Simulation summary

Zn₈Ag₃Sc in P3m1 by r2SCAN meta-GGA => net magnetization 0.0 μB/atom
ordered ZrGe₀.₈₇₅Si₀.₁₂₅O₄ in I4̄ by HSE06 hybrid DFT => net magnetization 0.0 μB/atom
Zn₁₀Rh₁₈ScB₈ in P4/mbm by r2SCAN meta-GGA => net magnetization 0.0 μB/atom
Ca2MgO3 in P-3m1 by r2SCAN meta-GGA => net magnetization 0.0 μB/atom
CrGeO₂ in R3̄m by r2SCAN meta-GGA => net magnetization 0.0 μB/atom
ordered Y₂Te₂.₅S₀.₅ in C2/m by r2SCAN+rVV10 => net magnetization 0.0 μB/atom
AsTeSe₂ in P1 by r2SCAN+D4 => net magnetization 0.0 μB/atom
SnIrMg₂ in P6₃/mmc by DFT (PBEsol) => net magnetization 0.0 μB/atom